[r²SCAN] Ca3P14 in P21/c, monoclinic, temperature: 300, phases: crystal: V_cryst (AIMD, 300 K) = 23.15 Å3/atom